[HSE06 ΔSCF on r²SCAN+rVV10 geometries] fluorinated monoclinic HfO2(-111), with 18.3 F per nm², surface Hf atom (bonded to 4 F and O, and to 2 O of the adsorbate; 0.3 Å above the adsorbate-free surface's top heavy atom) beside intact adsorbed Si(OEt)4, coverage 0.76 per nm² (remark: its lab check passed, but had no case like this; the surface is metastable, as it has a lower form; its calibration, in a metal, may not carry over; a bond of the surface opens; less sure for a transition metal in a compound): BE(Hf 4f7/2) relative to E_vac of the surface prior to adsorption (single-line experimental calibration) = 24.78 eV